Simulation summary

Task: estimate the r2SCAN meta-GGA result for ScMn4AlO7 (P63/mmc).
Answer: largest spin moment on one atom 4.450 μB

Experimentally, FeF3 (R-3c) has an ordered moment of 4.45 μB (rhombohedral, for Fe, neutron diffraction).
Task: estimate the DFT (PBE) result for rhombohedral FeF3 (R-3c).
Answer: largest spin moment on one atom 4.027 μB

Task: estimate the r2SCAN+rVV10 result for FeGa2Te4 (P-42m) (at 3 GPa).
Answer: largest spin moment on one atom 3.258 μB

Q: What does DFT (PBEsol) give for Fe2Co4InGe (R-3m)?
A: The largest spin moment on one atom is 2.859 μB.

Measurements on unstrained LuVO3 (distorted perovskite, Pnma) find an ordered moment of 1.18 μB (for V, 4.2 K, neutron diffraction).
Q: What does TPSS give for LuVO3 (Pm-3m) (on the lattice of LaVO3) (remark: doubtful)?
A: The largest spin moment on one atom is 1.676 μB.

Q: What does DFT (PBEsol) give for LiMg2Co3O8 (R3m)?
A: The largest spin moment on one atom is 0.516 μB.

Q: What does PBE+U give for Cd2FeSiO5 (P4/nmm)?
A: The largest spin moment on one atom is 3.740 μB.

Q: What does DFT (PBE) give for LuCoSn (Pnma)?
A: The largest spin moment on one atom is 0.000 μB.